When the Ag_Au defect (next to 2 Au, 3 In and 4 Sn) in intermetallic Au4In3Sn (Pmm2) (25% Ag) is calculated with DFT (PBE), the lattice constant a is 3.766 Å, the lattice constant b is 4.383 Å, the lattice constant c is 10.72 Å, the mean distance from the doped site to its 9 nearest neighbours is 2.978 Å and the change in volume per atom is 0.029 %.
We ran DFT-LDA on W2NbCN2(11-20) surface (P-6m2) (8.7 Å film) and found that its surface energy is 3.4 J/m².
We ran r2SCAN+SOC on intermetallic RhPt(101) surface (P4/mmm) (6.8 Å film) (remark: doubtful: it includes the strain energy of another functional's geometry) and found that its surface energy is 2.0 J/m².
We ran DFT (PBEsol) on Fe5Si3 (P63/mcm) and found that its density of states within about 0.4 eV of the Fermi level is 0.876 states/eV per atom, its spin polarisation near the Fermi level is -34.91 % and its largest spin moment on one atom is 1.681 μB. In experiments on it, the ordered moment is 1.05 μB (D8_8 (Mn5Si3 type), for Fe, 0 K, 4d site).
When a neutral Mo vacancy in NbMoN2 (P-6m2) (36-atom cell) is calculated with r2SCAN+rVV10, the density of states within about 0.4 eV of the Fermi level is 0.193 states/eV per atom.
When intermetallic Nb7W (Im-3m) is calculated with MACE-MPA-0 (machine-learned potential), the bulk modulus is 192 GPa.
We ran DFT (PBE) on Pb4HfZr3O12 (lead hafnium zirconium oxide) (I4mm) and found that its hole mass (harmonic mean over directions) is 0.542 m_e.
We ran rSCAN on Ca4SiI4 (P-43m) and found that its computed band gap is 0.8 eV.